Computed values

ωB97M-V/SMD//B3LYP-D4 gives aqueous H2O2 with F⁻ oxidizing the Ge-Ge bond of the germanium model cluster Ge(GeH3)3-GeH3 (3 additional explicit water molecules, 1 M preassociated etchant, single-step oxidation) (remark: this method missed its lab check) an electronic energy of the reactant complex relative to the isolated reactants of -29.0 kJ mol⁻¹, an electronic energy of the transition state relative to the separated reactants (2 Ge-O bonds form, Ge-Ge breaks, O-O breaks and H transfer) of 110.8 kJ/mol and a product complex (PC) electronic energy relative to infinitely separated reactants of -366.2 kJ mol⁻¹. BEEF-vdW on rev-vdW-DF2 geometries predicts that an ordered monolayer of the thiol C6H5F9S (R-SH → RS* + ½ H2, R = 1H,1H,2H,2H-perfluorohexyl) on clean Ir(111) (coverage 3.14 molecules nm⁻², 2 per surface cell) (remark: this kind of calculation missed its lab check; such changes were mostly too negative) has a ΔΦ of -0.39 eV. HSE06 gives a titanium interstitial defect (Ti_i) in Si (charge 0, spin 1, about C3v symmetry, nucleus: Si with 4 Si at 2.34 to 2.35 Å, 4.52 Å from the atom with the most spin, mean of 6 alike) (remark: the ground state is unsure; the isotropic part lacks core polarization) a ²⁹Si HFC A_xx (principal value of smallest magnitude) of -4.86 MHz, a middle principal silicon-29 HFC value by magnitude of -4.98 MHz and a ²⁹Si A-tensor eigenvalue of greatest magnitude of -5.46 MHz. r2SCAN on r2SCAN+rVV10 geometries predicts that a C atom (bonded to 2 H, O and C; one of 5 alike) of intact adsorbed Nb(OEt)5 on (0001)-oriented α-Al2O3 with its surface hydroxylated to 15.3 bridging OH per nm² (coverage = 0.73/nm2) has a ground-state Bader charge of C of 0.55 e, an atoms-in-molecules (AIM) charge on C with the core vacancy present and its charge counted of -0.53 e, an increase in the adsorbate's Bader electron population with the core hole (an overestimate of the charge transfer) of 0.09 and a range (max − min) of C 1s shifts over like atoms in the initial-state approximation of 0.28 eV.